Calculated properties

Formula & Theory & E$_{form}$ vs. the atom in crystalline Si [eV] & Total-energy change for the migration step [eV] \\
\hline
Si hop along Si⁰–Si²⁺–O at a rough SiO$_{2}$/Si(001) interface (entry 27, d(Si–Si) = 2.45 Å, ∠Si–O–Si = 142°) & PET-MAD (a learned potential) & 3.02 & -0.676 \\